We ran r2SCAN meta-GGA on Hf3ZrTi2N6 (P-1) (+0.8% biaxial strain in the (001) plane) and found that its volume is 11.2 Å³/atom.